First-principles data

We ran HSE06 on a Mo dopant on an Al site (MoAl) in sapphire (Al$_{2}$O$_{3}$) (charge +2, spin 1/2, about C1 symmetry) and found that its net spin on all the Al atoms is 0.02 electrons, its net spin on all the Mo atoms is 0.78 electrons and its net spin on all the O atoms is 0.20 electrons.

We ran r2SCAN on HSE06 geometries on a vacancy–S defect pair (VAl–SN) in AlN (charge 0, spin 1, about Cs symmetry) and found that its net spin on all the Al atoms is 0.03 electrons, its net spin on all the N atoms is 1.88 electrons and its net spin on all the S atoms is 0.09 electrons.